Calculated properties

| Formula | System | Method | Remark | Energy above the polar Pca2_1 film [meV per formula unit] |
|---|---|---|---|---|
| antipolar o-ZrO2 (Pbca) | lattice-matched to the polar phase's (011) plane under -1% biaxial strain, in its own preferred orientation by energy | r²SCAN+rVV10 | not checked against measurements | -16.5 |